- V5P6O24Te (space group #1): r2SCAN+U density 3.61 g/cm³
- AuPd2BaP (space group #129): r²SCAN (remark: elastically unstable) density 9.29 g/cm³
- V2O4(OH) (space group C2/m): r2SCAN+U density 3.24 g/cm³
- Nb3In2Se4S2 (space group #187): r2SCAN+rVV10 density 6.17 g/cm³